Computed values

rhombohedral Ca4Cu3Ag3Ga2 [R-3m], (1+1) SL by PET-OMat-S (machine-learned potential) → GH 25.94 GPa, modulus of elasticity (Hill average) 67.54 GPa, C11 102.3 GPa, C12 35.43 GPa, C13 37.34 GPa, C33 86.75 GPa